Computed values

compound & system & functional & N(E) within ~0.2 eV of E$_F$ [states/eV per atom] \\
\hline
YIr$_2$P$_2$ & thin (100)-oriented layer, approximately 8 Å thick, indexed in the ordered unit cell, with Pt on the outermost Ir sites & HSE & 0.448 \\
Ta$_4$WRu & thin (110)-oriented layer, approx. thickness 9 Å, Os instead of the outermost Ru & GGA-PBEsol & 0.761 \\